When copper gold telluride (CuAuTe2) in No. 12 is calculated with r²SCAN+rVV10, the DOS at EF is 0.28 per eV per atom.

When Sr2Sb2Te in No. 139 is calculated with r²SCAN+rVV10, the DOS at EF is 0.19 per eV per atom.

When zinc gallium arsenide (ZnGa3As4) in No. 121 is calculated with r2SCAN meta-GGA, the DOS at EF is 0.30 per eV per atom.

We ran r2SCAN meta-GGA on ordered Ta0.5Nb0.5Au in No. 51 and found that its DOS at EF is 0.65 per eV per atom.

We ran r2SCAN meta-GGA on Sr2Au6Si3 in P-62m and found that its DOS at EF is 0.46 per eV per atom.

When Th6TcIn2 intermetallic in No. 189 is calculated with r2SCAN meta-GGA, the DOS at EF is 0.83 per eV per atom.

When TiTaRhPt intermetallic in No. 119 is calculated with r2SCAN meta-GGA, the DOS at EF is 0.62 per eV per atom.

We ran r2SCAN meta-GGA on Sc3Co2Ga9 intermetallic in No. 71 and found that its DOS at EF is 0.19 per eV per atom.